Computed values

monoclinic Al2N4SnZn (space group Pm) by HSE06 -> theoretical VBM–CBM gap 2.09 eV
monoclinic Pt3S3Se2Te (space group Cm), under biaxial strain of +0.8% in the (001) plane by r2SCAN -> density of states within about 0.2 eV of the Fermi energy 0.129 states/eV per atom
tetragonal CrIr (space group P4/mmm) by GAM (remark: doubtful: a missing or small moment may come from starting with too little spin, or none) -> density of states within about 0.2 eV of the Fermi energy 0.995 states/eV per atom, Fermi velocity averaged over the Fermi surface 3.925 10⁵ m/s, G_Hill 197.6 GPa, VRH-averaged elastic modulus E 482.1 GPa, C11 653.7 GPa, C12 16.00 GPa
V5CoSi2 (space group P-4m2) by r2SCAN -> ΔH_f -0.50 eV atom⁻¹